## bare Co(0001), surface Co atom (bonded to 9 Co, and to Ti of the adsorbate; 0.1 Å below the adsorbate-free surface's top heavy atom; one of 2 alike) beside the adsorbed product of the step TiCl3* → TiCl2* + Cl* (earlier: TiCl4 dissociates at its bond to Cl), coverage 1.19 per nm²
r²SCAN on r²SCAN+rVV10 geometries results
remark: the product may have lower forms
Bader charge of Co (ground state): -0.32 e
Bader charge of Co (with the core hole, counting its charge): -0.37 e
local spin moment of Co (ground state): 1.48 μB
local spin moment of Co (with the core hole): 0.31 μB

## hydroxylated monoclinic ZrO2(-111), with 4.5 bridging OH per nm², Co atom (in C12H10Co2O6; bonded to 6 C and Co) of reacted dicobalt hexacarbonyl tert-butylacetylene (rearranged), coverage 0.75 per nm²
r²SCAN on r²SCAN+rVV10 geometries results
remark: other products may be lower
Bader charge of Co (ground state): 0.57 e
Bader charge of Co (with the core hole, counting its charge): 0.42 e
adsorbate's gain of Bader electrons with the core hole (which overstates the charge transfer): 0.15